Calculated properties

Formula & Symmetry & Theory & Result \\
\hline
Sn$_{4}$In$_{17}$Mg$_{4}$Y$_{5}$N$_{30}$ & P3, no. 143 & DFT (r2SCAN) & volume 15.5 Å³/atom \\
Ga$_{4}$CaSr & P6/mmm, no. 191 & DFT (r2SCAN) & formation energy -0.59 eV/atom \\
Bi$_{2}$Cu$_{2}$Ba & I4/mmm, no. 139 & r2SCAN+rVV10 & plasma frequency along a 3.70 eV; plasma frequency along b 3.70 eV; plasma frequency along c 2.55 eV; highest plasma frequency of any direction 3.70 eV \\
ZnHgSi$_{2}$As$_{4}$ & I-4, no. 82 & HSEsol & calculated least direct gap 1.54 eV; calculated band gap with spin-orbit coupling 1.44 eV; density 5.83 g/cm³; energy above competing phases 6 meV/atom \\